DFT results

formula	space group	case	theory	remark	energy of formation [eV per atom]	measured
tetragonal NiCu4	No. 87	-	OFR2	doubtful: it includes the strain energy of another functional's geometry	0.0	-
orthorhombic Ba2IrPdIn4	No. 38	-	r2SCAN+SOC	doubtful: it includes the strain energy of another functional's geometry	-0.6	-
triclinic Zn5HgS6	No. 1	-	r2SCAN+D3(BJ)	-	-0.7	-
rhombohedral Y6MoO12	No. 148	-	r2SCAN meta-GGA	-	-3.6	-
monoclinic AlYO3	No. 12	-	SevenNet-0 (machine-learned potential)	-	-3.2	AlYO3 (perovskite, Pnma): formation enthalpy -1813.4 kJ/mol (298 K)
rhombohedral TaVMo2O11	No. 160	-	vdW-DF-C09	-	-2.4	-
monoclinic Ti3VMoC5	No. 8	-	PET-OMAD-S (machine-learned potential)	-	-0.7	-
monoclinic ordered AgGaS0.5Te1.5	No. 5	-	PET-OMAD-S (machine-learned potential)	-	-0.3	-
triclinic Lu3Sc3Se4S4	No. 2	-	GGA-PBEsol	-	-1.9	-
orthorhombic Au6Sn3Bi	No. 36	-	GGA-PBEsol	-	-0.1	-
tetragonal TaVMnOs	No. 139	-	MACE-MPA-0 (machine-learned potential)	-	-0.3	-
W5S7Se3	Cm	sheet, 1 layer	r2SCAN+D3(BJ)-ATM+SOC	doubtful: it includes the strain energy of another functional's geometry	-0.8	-